DFT results

When La3SnN [P63/mmc] is calculated with r2SCAN+rVV10, the μ_La is 0.12 Bohr magnetons and the μ_Sn is -0.05 Bohr magnetons. When tetragonal Mg30NiCoO32 [P4/mmm, tetragonal] is calculated with r2SCAN+U, the μ_Ni is -1.69 Bohr magnetons and the μ_Co is 2.61 Bohr magnetons. When tetragonal La3Fe2Si2N3 [I4/mmm, tetragonal] is calculated with r2SCAN, the μ_Fe is 2.18 Bohr magnetons and the μ_Si is -0.04 Bohr magnetons. We ran r2SCAN+rVV10 on C8H9CuN5O3S [P-1] and found that its μ_Cu is 0.57 Bohr magnetons and its μ_S is 0.06 Bohr magnetons.